{"formula": "MnZnCl4", "sg": "C2/m", "case": "sheet, 1 layer", "xc": "B3LYP", "net magnetization [μB per atom]": 0.83}
{"formula": "Hf2VS4Se2", "sg": "Cm, #8", "case": "free-standing 2D crystal, 1 layer", "xc": "DFT (LDA)", "net magnetization [μB per atom]": 0.12}
{"formula": "IrFe2Ni", "sg": "P4/mmm, #123", "xc": "DFT (PBE)", "net magnetization [μB per atom]": 1.71}
{"formula": "CoNi", "sg": "P4/mmm, #123", "case": "(110) face, 6.9 Å film", "xc": "DFT (PBEsol)", "net magnetization [μB per atom]": 1.22}
{"formula": "Sr3MgIrO6", "sg": "R-3c, #167", "xc": "DFT (r2SCAN)", "net magnetization [μB per atom]": 0.09}
{"formula": "CrAsSe4", "sg": "P2/m", "case": "sheet, 2 layers", "xc": "rev-vdW-DF2", "net magnetization [μB per atom]": 0.31}
{"formula": "alpha-Ti3O5", "case": "(001) face, 5.0 Å film", "xc": "DFT (r2SCAN)", "net magnetization [μB per atom]": 0.00}
{"formula": "MoCoSi", "sg": "F-43m, #216", "xc": "AM05", "net magnetization [μB per atom]": 0.20}
{"formula": "CeNiAs", "sg": "P63/mmc", "case": "(11-20) surface, 8.1 Å film", "xc": "DFT (PBEsol)", "net magnetization [μB per atom]": 0.27}
{"formula": "RhCo", "sg": "P-6m2", "case": "(11-20) surface, 7.9 Å film", "xc": "DFT (r2SCAN)", "net magnetization [μB per atom]": 1.49}
{"formula": "hexagonal BaVSe3", "sg": "P63/mmc", "xc": "hybrid DFT (HSE06)", "net magnetization [μB per atom]": 0.20}
{"formula": "bcc Fe", "sg": "Im-3m, #229", "case": "(110) face, 7.9 Å film", "xc": "DFT (PBE)", "net magnetization [μB per atom]": 2.29}
{"formula": "MnNiCo2Pd12", "sg": "I4/mmm", "xc": "WC", "net magnetization [μB per atom]": 0.75}
{"formula": "L10 FePd", "case": "(110) face, 7.6 Å film", "xc": "DFT (PBEsol)", "net magnetization [μB per atom]": 1.66}
{"formula": "Pr", "sg": "Fm-3m, #225", "xc": "DFT (PBE)", "net magnetization [μB per atom]": 2.79}
{"formula": "NiFe", "sg": "P-6m2, #187", "case": "(11-20) face, 4.9 Å film", "xc": "DFT (r2SCAN)", "net magnetization [μB per atom]": 1.89}
{"formula": "Fe4Ni", "sg": "Fmmm", "case": "(010) surface, 6.0 Å film", "xc": "DFT (PBE)", "net magnetization [μB per atom]": 2.33}
{"formula": "FeCo3Si4", "sg": "R3, #146", "xc": "DFT (LDA)", "net magnetization [μB per atom]": 0.08}
{"formula": "WTiV2O8", "sg": "Pm", "xc": "DFT (PBEsol)", "net magnetization [μB per atom]": 0.26}
{"formula": "Ti3Co3SiGe2", "sg": "P-6, #174", "xc": "DFT (r2SCAN)", "net magnetization [μB per atom]": 0.18}
{"formula": "MnB", "case": "(001) slab, about 8 Å thick", "xc": "revPBE", "net magnetization [μB per atom]": 0.83}
{"formula": "Fe5CoNi2", "sg": "Cmm2", "case": "(010) surface, 9.6 Å film", "xc": "vdW-DF-cx", "net magnetization [μB per atom]": 1.96}
{"formula": "MnCo", "sg": "Pm-3m", "case": "(110) surface, 9.9 Å film", "xc": "optB86b-vdW", "net magnetization [μB per atom]": 1.97}
{"formula": "FeCoPd", "sg": "P3m1, #156", "xc": "DFT (PBEsol)", "net magnetization [μB per atom]": 1.57}